r²SCAN+rVV10 predicts that Y6Cu2Ag [Immm] has a density of 5.56 g/cm^3, an E_hull (compound itself excluded from the hull) of 28 meV per atom, an E_coh of 4.31 eV atom⁻¹ and a density of states at the Fermi level of 0.97 per eV per atom.
DFT-r2SCAN predicts that PbGe2O6 [P-31m] has a density of 7.67 g/cm^3, an E_hull (compound itself excluded from the hull) of 5 meV per atom and an E_coh of 4.61 eV atom⁻¹.
r²SCAN+rVV10 gives Zr2CuGa3 [Cm] a density of 7.57 g/cm^3, an E_hull (compound itself excluded from the hull) of -7 meV per atom, an E_coh of 4.81 eV atom⁻¹ and a density of states at the Fermi level of 0.33 per eV per atom.
r²SCAN+rVV10 predicts that Lu3Si4 [Cmcm] has a density of 8.09 g/cm^3, an E_hull (compound itself excluded from the hull) of 15 meV per atom, an E_coh of 5.46 eV atom⁻¹ and a density of states at the Fermi level of 0.27 per eV per atom.